First-principles data

formula & symmetry & method & remark & result \\
\hline
cubic ordered LaSb$_{0.25}$As$_{0.75}$ & Pm$\bar{3}$m & GGA-PBEsol & - & arithmetic mean of the Voigt and Reuss shear moduli 38.40 GPa; modulus of elasticity (Hill average) 96.69 GPa; largest normal-mode wavenumber at the simulation cell's Brillouin-zone center 169.6 1/cm; formation energy referenced to the Fm$\bar{3}$m phases of LaSb and LaAs 36.91 meV per atom; VRH Poisson's ratio 0.259; isotropic aggregate V$_P$ 4.337 km s⁻¹ \\
Cd2HgSeTe2 & Imm2 & GGA-PBEsol & - & arithmetic mean of the Voigt and Reuss shear moduli 13.81 GPa; modulus of elasticity (Hill average) 37.53 GPa; VRH Poisson's ratio 0.359; isotropic aggregate V$_P$ 3.101 km s⁻¹; aggregate shear-wave velocity V$_S$ 1.456 km s⁻¹; elastic Debye temperature θ$_D$ 153.3 K \\
Cd4MgSeTe4 & R3m & PET-OMat-S (machine-learned potential) & - & arithmetic mean of the Voigt and Reuss shear moduli 12.81 GPa; modulus of elasticity (Hill average) 34.37 GPa; elastic modulus C$_{11}$ 57.19 GPa; elastic modulus C$_{12}$ 27.52 GPa; elastic modulus C$_{13}$ 23.60 GPa; elastic modulus C$_{33}$ 60.44 GPa \\
monoclinic AlAs$_2$GaIn$_2$PSb & Cm & SevenNet-l3i5 (machine-learned potential) & - & arithmetic mean of the Voigt and Reuss shear moduli 24.90 GPa; modulus of elasticity (Hill average) 64.38 GPa; largest normal-mode wavenumber at the simulation cell's Brillouin-zone center 332.7 1/cm; formation energy referenced to the Cm phases of In$_2$GaAlAs$_3$P and In$_2$GaAlSb$_3$P 16.74 meV per atom; VRH Poisson's ratio 0.293; hardness (Vickers, empirical estimate) 3.759 GPa \\
tetragonal In$_2$NiPd & P4/mmm & PET-OMat-S (machine-learned potential) & - & arithmetic mean of the Voigt and Reuss shear moduli 33.46 GPa; modulus of elasticity (Hill average) 91.07 GPa; elastic modulus C$_{11}$ 134.9 GPa; elastic modulus C$_{12}$ 92.03 GPa; elastic modulus C$_{13}$ 99.22 GPa; elastic modulus C$_{33}$ 131.5 GPa \\
monoclinic AuBaSbTe$_3$ & P2$_1$/m & GGA-PBEsol & - & arithmetic mean of the Voigt and Reuss shear moduli 18.21 GPa; modulus of elasticity (Hill average) 46.19 GPa; VRH Poisson's ratio 0.268; isotropic aggregate V$_P$ 2.818 km s⁻¹; aggregate shear-wave velocity V$_S$ 1.587 km s⁻¹ \\
Ge2Sn3S4Se6 & P3m1 & rVV10 & - & arithmetic mean of the Voigt and Reuss shear moduli 14.62 GPa; modulus of elasticity (Hill average) 38.58 GPa; elastic modulus C$_{11}$ 91.08 GPa; elastic modulus C$_{12}$ 29.60 GPa; elastic modulus C$_{13}$ 24.41 GPa; elastic modulus C$_{33}$ 31.09 GPa \\
orthorhombic AgBaTe$_3$Y & Cmcm & PET-OMAD-S (machine-learned potential) & - & arithmetic mean of the Voigt and Reuss shear moduli 17.34 GPa; modulus of elasticity (Hill average) 44.87 GPa; VRH Poisson's ratio 0.293; isotropic aggregate V$_P$ 3.050 km s⁻¹; aggregate shear-wave velocity V$_S$ 1.649 km s⁻¹; elastic Debye temperature θ$_D$ 174.2 K \\
orthorhombic InLiSSe & I2$_1$2$_1$2$_1$ & SevenNet-l3i5 (machine-learned potential) & - & arithmetic mean of the Voigt and Reuss shear moduli 15.43 GPa; modulus of elasticity (Hill average) 39.89 GPa; VRH Poisson's ratio 0.293; isotropic aggregate V$_P$ 3.708 km s⁻¹; aggregate shear-wave velocity V$_S$ 2.007 km s⁻¹; elastic Debye temperature θ$_D$ 227.4 K \\
rhombohedral F$_6$FeNi & R$\bar{3}$ & PET-OMat-S (machine-learned potential) & - & arithmetic mean of the Voigt and Reuss shear moduli 39.25 GPa; modulus of elasticity (Hill average) 90.40 GPa; elastic modulus C$_{11}$ 84.48 GPa; elastic modulus C$_{12}$ -4.24 GPa; elastic modulus C$_{13}$ 36.34 GPa; elastic modulus C$_{33}$ 113.2 GPa \\
cubic Au$_3$NbTe$_4$ & P$\bar{4}$3m & PET-MAD-S 1.6+D3(BJ) (machine-learned potential) & - & arithmetic mean of the Voigt and Reuss shear moduli 18.08 GPa; modulus of elasticity (Hill average) 46.82 GPa; elastic modulus C$_{11}$ 73.97 GPa; elastic modulus C$_{12}$ 20.05 GPa; elastic modulus C$_{44}$ 13.76 GPa; VRH Poisson's ratio 0.295 \\
NaGaSnS4 & I-4 & PET-OMAD-S (machine-learned potential) & - & arithmetic mean of the Voigt and Reuss shear moduli 7.37 GPa; modulus of elasticity (Hill average) 19.70 GPa; elastic modulus C$_{11}$ 38.97 GPa; elastic modulus C$_{12}$ 11.93 GPa; elastic modulus C$_{13}$ 16.47 GPa; elastic modulus C$_{33}$ 20.21 GPa \\
SrMgCo2Si2 & P-3m1 & HSE & doubtful & arithmetic mean of the Voigt and Reuss shear moduli 49.75 GPa; modulus of elasticity (Hill average) 118.0 GPa; elastic modulus C$_{11}$ 155.1 GPa; elastic modulus C$_{12}$ 36.84 GPa; elastic modulus C$_{13}$ 16.40 GPa; elastic modulus C$_{33}$ 122.1 GPa \\
Li2YScS4 & P2/m & PET-OMat-S (machine-learned potential) & - & arithmetic mean of the Voigt and Reuss shear moduli 30.78 GPa; modulus of elasticity (Hill average) 76.79 GPa; largest normal-mode wavenumber at the simulation cell's Brillouin-zone center 329.2 1/cm; VRH Poisson's ratio 0.247; isotropic aggregate V$_P$ 5.548 km s⁻¹; aggregate shear-wave velocity V$_S$ 3.214 km s⁻¹ \\
triclinic CdH$_4$MgO$_4$ & P1 & MACE-MPA-0 (machine-learned potential) & - & arithmetic mean of the Voigt and Reuss shear moduli 23.62 GPa; modulus of elasticity (Hill average) 63.07 GPa; largest normal-mode wavenumber at the simulation cell's Brillouin-zone center 3666 1/cm; formation energy referenced to the Cm phases of H$_2$CdO$_2$ and H$_2$MgO$_2$ 12.44 meV per atom; VRH Poisson's ratio 0.335; isotropic aggregate V$_P$ 5.105 km s⁻¹ \\
tetragonal BeCdGeTe$_4$ & I$\bar{4}$ & GGA-PBEsol & - & arithmetic mean of the Voigt and Reuss shear moduli 19.21 GPa; modulus of elasticity (Hill average) 48.71 GPa; elastic modulus C$_{11}$ 49.65 GPa; elastic modulus C$_{12}$ 22.87 GPa; elastic modulus C$_{13}$ 29.29 GPa \\
rhombohedral Mg$_2$S$_3$Te$_2$Zn$_3$ & R3m & PET-OMAD-S (machine-learned potential) & - & arithmetic mean of the Voigt and Reuss shear moduli 18.05 GPa; modulus of elasticity (Hill average) 48.67 GPa; elastic modulus C$_{11}$ 80.87 GPa; elastic modulus C$_{12}$ 40.25 GPa; elastic modulus C$_{13}$ 35.05 GPa; elastic modulus C$_{33}$ 98.53 GPa \\
hexagonal ordered Mg$_{0.5}$Zn$_{1.5}$Ni & P6/mmm & PET-OMat-S (machine-learned potential) & - & arithmetic mean of the Voigt and Reuss shear moduli 43.69 GPa; modulus of elasticity (Hill average) 114.0 GPa; elastic modulus C$_{11}$ 138.8 GPa; elastic modulus C$_{12}$ 65.61 GPa; elastic modulus C$_{13}$ 70.03 GPa; elastic modulus C$_{33}$ 202.8 GPa \\
tetragonal CoLaMnP$_2$ & I$\bar{4}$m2 & PET-OMat-S (machine-learned potential) & - & arithmetic mean of the Voigt and Reuss shear moduli 61.67 GPa; modulus of elasticity (Hill average) 156.6 GPa; elastic modulus C$_{11}$ 239.7 GPa; elastic modulus C$_{12}$ 84.42 GPa; elastic modulus C$_{13}$ 86.37 GPa; elastic modulus C$_{33}$ 109.8 GPa \\
tetragonal ordered In$_{0.2}$Ga$_{0.8}$P & I$\bar{4}$m2 & SevenNet-l3i5 (machine-learned potential) & - & arithmetic mean of the Voigt and Reuss shear moduli 36.77 GPa; modulus of elasticity (Hill average) 93.34 GPa; elastic modulus C$_{11}$ 121.8 GPa; elastic modulus C$_{12}$ 28.74 GPa; elastic modulus C$_{13}$ 50.07 GPa; elastic modulus C$_{33}$ 105.1 GPa \\
monoclinic CdHg$_2$MgTe$_4$ & Cm & GGA-PBEsol & - & arithmetic mean of the Voigt and Reuss shear moduli 13.06 GPa; modulus of elasticity (Hill average) 35.34 GPa; VRH Poisson's ratio 0.353; isotropic aggregate V$_P$ 3.001 km s⁻¹; aggregate shear-wave velocity V$_S$ 1.431 km s⁻¹; elastic Debye temperature θ$_D$ 147.8 K \\
AlGaIn4P4Sb2 & P1 & MACE-MPA-0 (machine-learned potential) & - & arithmetic mean of the Voigt and Reuss shear moduli 26.97 GPa; modulus of elasticity (Hill average) 70.58 GPa; VRH Poisson's ratio 0.308; hardness (Vickers, empirical estimate) 4.073 GPa; isotropic aggregate V$_P$ 4.548 km s⁻¹; aggregate shear-wave velocity V$_S$ 2.394 km s⁻¹ \\
orthorhombic Al$_3$NbTi$_2$ & Cmmm & GGA-PBEsol & - & arithmetic mean of the Voigt and Reuss shear moduli 69.67 GPa; modulus of elasticity (Hill average) 177.8 GPa; VRH Poisson's ratio 0.276; isotropic aggregate V$_P$ 6.931 km s⁻¹; aggregate shear-wave velocity V$_S$ 3.857 km s⁻¹; elastic Debye temperature θ$_D$ 508.2 K \\
rhombohedral NaPt$_2$S$_3$ & R$\bar{3}$m & PET-OMAD-S+D3(BJ) (machine-learned potential) & - & arithmetic mean of the Voigt and Reuss shear moduli 23.54 GPa; modulus of elasticity (Hill average) 61.21 GPa; elastic modulus C$_{11}$ 104.2 GPa; elastic modulus C$_{12}$ 41.06 GPa; elastic modulus C$_{13}$ 24.21 GPa; elastic modulus C$_{33}$ 79.76 GPa \\